Simulation summary

Formula, Symmetry, Case, Functional, Remark, Result, measured
Cmcm Zr3AlN(001) on Pmc21 AlGaN2(010) [wurtzite (10-10)], -, -, r2SCAN+rVV10 with HSE06 band edges, this method failed a lab check: a barrier's change between two metals on one substrate, Schottky barrier height for electrons 1.81 eV; Schottky barrier height for holes 2.58 eV, -
Pt₃Ir on a-HfO₂, -, -, r2SCAN meta-GGA, a learned potential made the glass, separated-electrode WF 5.30 eV; unrelaxed work of separation 1.53 J/m2, -
ThTa3Ni2, P6/mmm, "(11-21) surface, no spin", r2SCAN meta-GGA, -, surface formation energy 2.1 J/m2, -
FeCo(110)/LaGaO₃(100) junction, -, -, r2SCAN+rVV10, this method failed a lab check: work of separation, work of interfacial separation 1.85 J/m2, -
NaBr(110)/Cu₂O(110) junction, -, -, r2SCAN+rVV10, -, shortest interatomic distance across the interface 2.25 Å, -
Co₂ZrAl, Fm3̄m, -, r2SCAN meta-GGA, -, heat of formation -0.5 eV/atom, -
Lu on InGaAs2(001), -, -, r2SCAN with HSE06 band edges, this method failed a lab check: a barrier's change between two contacts on one III–V crystal; this method failed a lab check: a barrier's change between two nitrides or other such compounds on Si or Ge, Schottky barrier height for electrons -0.473 eV; Schottky barrier height for holes 0.992 eV, -
vertical ZrS₂/ZrSeS heterostructure of monolayers, -, -, r2SCAN+rVV10 with HSE06 band edges, this method failed a lab check: barrier for holes, ΔEv (bottom layer relative to the top layer) 0.742 eV, -
WS₂(0001)/KMgH₃(110) heterojunction, -, -, r2SCAN+rVV10 with HSE06 band edges, -, ΔEv (film relative to the substrate) 0.456 eV; ΔEc (film relative to the substrate) -1.66 eV, -
Ag(110)/MoO₃(100), -, -, r2SCAN+rVV10 with HSE06 band edges, this method failed a lab check: a barrier's change between two metals on one substrate, Schottky barrier height for electrons 0.269 eV; Schottky barrier height for holes 2.93 eV, -
cubic ZnS(100)/Sm₂O₂S(011̄1) heterojunction, -, -, r2SCAN+rVV10 with HSE06 band edges, 4f levels left out, ΔEv (film relative to the substrate) 0.374 eV; ΔEc (film relative to the substrate) -0.155 eV, -
InS(101)/hexagonal GaN(101̄0) junction, -, -, r2SCAN+rVV10, -, work of interfacial separation 1.43 J/m2; shortest interatomic distance across the interface 2.22 Å; dipole potential step across the interface 0.114 eV, -
"hexagonal BN(0001)/BAs(110) heterojunction, coincidence cell 3", -, -, r2SCAN+rVV10 with HSE06 band edges, -, ΔEv (film relative to the substrate) -1.38 eV; ΔEc (film relative to the substrate) 2.38 eV, -
Ti(0001)/BaZnO₂(0001), -, -, r2SCAN+rVV10 with HSE06 band edges, this method failed a lab check: a barrier's change between two metals on one substrate, Schottky barrier height for electrons 0.245 eV; Schottky barrier height for holes 3.74 eV, -
LaS(100)/SrS(100), -, -, r2SCAN+rVV10 with HSE06 band edges, this method failed a lab check: a barrier's change between two metals on one substrate, Schottky barrier height for electrons 0.340 eV; Schottky barrier height for holes 3.08 eV, -
BaF₂(110)/TiO₂(110) (P4₂/mnm) heterojunction, -, -, r2SCAN+rVV10 with HSE06 band edges, -, ΔEv (film relative to the substrate) -1.65 eV; ΔEc (film relative to the substrate) 3.81 eV, -
Ti₃Hg₃B₄, P3̄m1, -, r2SCAN meta-GGA, -, bulk modulus 136 GPa, -
"F-43m ZnTe(111)A on R-3m Bi2Te3(0001), fit 2", -, -, r2SCAN+rVV10, -, work of interfacial separation 0.358 J/m2; shortest interatomic distance across the interface 2.96 Å; dipole potential step across the interface 0.373 eV, -
"Na₂S(110)/SnS(100) junction, coincidence cell 2", -, -, r2SCAN+rVV10, -, work of interfacial separation 0.496 J/m2; shortest interatomic distance across the interface 2.77 Å; dipole potential step across the interface -0.826 eV, -
36H-SiC, P3m1, -, r2SCAN meta-GGA, -, heat of formation -0.3 eV/atom, "SiC (β, cubic, F-43m): formation enthalpy -65.3 kJ/mol (298 K)"
ScNiBi(110)/rhombohedral LaAlO₃(101̄4) heterojunction, -, -, r2SCAN+rVV10 with HSE06 band edges, -, ΔEv (film relative to the substrate) 4.69 eV; ΔEc (film relative to the substrate) -0.348 eV, -
RuO₂(110)/InGaAs₂(100) [zincblende (110)], -, -, r2SCAN+rVV10 with HSE06 band edges, this method failed a lab check: a barrier's change between two metals on one substrate, Schottky barrier height for electrons 0.265 eV; Schottky barrier height for holes 0.294 eV, -
SnO₂(110) with a Mo(110) overlayer, -, -, r2SCAN+rVV10 with HSE06 band edges, -, Schottky barrier height for electrons -0.359 eV, -
Sr₅Cd₃Sb₃F₇, P4/nmm, carriers: holes, "HSE06 with spin-orbit coupling where it matters, averaged at 300 K, over all directions", -, avg. mh* at the HSE06 level 0.36 mₑ, -